First-principles data

When a neutral Hg interstitial in Hg5In2Te8 (space group I-4m2) (30-atom cell) is calculated with revPBE+D3, the calculated highest occupied to lowest unoccupied eigenvalue gap is 0.000 eV. When a nanosheet of Sb<sub>4</sub>SSe<sub>2</sub>Te<sub>3</sub> (space group Cm) (3 ML) is calculated with HSE (remark: doubtful), the E<sub>vac</sub> − E<sub>VBM</sub> is 5.33 eV. We ran GGA-PBE on Ga2PSb (space group P-4m2) and found that its lattice parameter a is 4.137 Å and its cell length c is 5.888 Å. When the (001) surface of Ti2NbN3 (space group Immm) (4.5 Å film) is calculated with r²SCAN, the N(E) within ~0.2 eV of E<sub>F</sub> is 0.552 states/eV per atom. When Zn<sub>2</sub>CdHgS<sub>4</sub> (space group P-42m) is calculated with GGA-PBE, the bulk modulus K is 61 GPa. When the (001) surface of epsilon-FeSi (space group P213) (6.7 Å film) is calculated with SCAN (remark: doubtful: it includes the strain energy of another functional's geometry), the surface energy σ is 2.84 J/m2. We ran GGA-PBE on Al<sub>5</sub>GaP<sub>3</sub>As<sub>3</sub> (space group P31m) and found that its ρ<sub>calc</sub> is 3.261 g/cm^3, its average distance from each atom to its closest neighbor is 2.412 Å, its lattice parameter a is 6.864 Å, its cell length c is 6.517 Å, its avg. distance from Ga to its 4 NNs is 2.436 Å and its avg. distance from Al to its 4 NNs is 2.432 Å. When zinc-blende indium monophosphide (space group F-43m) is calculated with optB86b-vdW, the calculated E<sub>gap</sub> is 0.39 eV. Experiment gives it a band gap of 1.34 eV (zinc blende, 300 K). We ran vdW-DF-C09 on YSiGeTaO8 (space group I-4) and found that its orientationally averaged effective hole mass (harmonic average) is 1.553 m_e. We ran DFT-LDA on a nanosheet of In<sub>5</sub>GaSe<sub>6</sub> (remark: doubtful) and found that its conduction band minimum below the vacuum level is 4.63 eV. We ran GGA-PBEsol on Zr<sub>5</sub>C<sub>2</sub>N<sub>3</sub> (space group C2/m) (remark: without LO-TO splitting) and found that its highest Γ-point phonon frequency is 587 1/cm. When L10 TiGa(110) surface (space group P4/mmm) (15.7 Å slab) is calculated with GGA-PBEsol, the calculated E<sub>gap</sub> is 0.00 eV. We ran GGA-PBEsol on GaAlN2 (space group P3m1) (under -2% of biaxial strain in the (0001) plane) and found that its lattice parameter a is 3.083 Å and its cell length c is 5.154 Å. We ran rev-vdW-DF2 on NbWMo<sub>2</sub>Se<sub>8</sub> (space group P-6m2) and found that its N(E) within ~0.4 eV of E<sub>F</sub> is 0.252 states/eV per atom. When wurtzite mercury(II) sulfide(11-20) surface (8.3 Å slab) is calculated with rSCAN (remark: doubtful: it includes the strain energy of another functional's geometry), the surface energy σ is 0.20 J/m2. When GeBi2Te4 (space group R-3m) is calculated with rev-vdW-DF2, the orientationally averaged effective hole mass (harmonic average) is 0.084 m_e.